Crystal & System & Theory & Remark & Activation energy of the defect diffusion coefficient, charge +2, 100–400 °C [eV] & log10 of the diffusion pre-exponential factor D$_0$ in cm²/s, charge state +2, 100 to 400 °C \\
\hline
O vacancy in a-InGaZnO$_4$ & sample #1, 168 atoms & r²SCAN + transition-state theory & a learned potential made the glass; not checked against measurements & 1.57 & -1.5 \\